Computed values

Compound & System & Method & Remark & Quadrupole interaction constant C_Q of the ⁷¹Ga nucleus [MHz] \\
\hline
low-density amorphous InGaZnO$_4$ (5.53 g/cm³) & Ga atom (bonded to 4 O; 2.86 Å from the defect) at interstitial H (charge -1; as a hydroxyl; nearest metals Ga at 2.4 Å, In at 2.8 Å, In at 2.8 Å, Ga at 2.9 Å and Zn at 2.9 Å) & LAK on r²SCAN geometries & such values missed their lab check; a learned potential made the glass; it may ionize in a larger cell; metals trap two of the electrons, and in HSE06 such forms are almost never as stable as charge +1; includes a lasting rearrangement of the glass & -18.6 \\